First-principles data

| formula | functional | remark | shortest distance to an Zr atom at the transition state of the lowest-barrier hop [Å] | vertical distance above the clean surface's outermost atom at the saddle of the minimum-barrier hop [Å] | q_Bader at the saddle point of the easiest hop [e] | adatom local spin magnetic moment, magnitude, by Hirshfeld analysis at the saddle of the minimum-barrier hop [Bohr magnetons] |
|---|---|---|---|---|---|---|
| Ni monomer on bare ZrN(100) | r2SCAN+rVV10 | the program warned about an electronic state | 2.52 | 1.99 | -0.69 | 0.00 |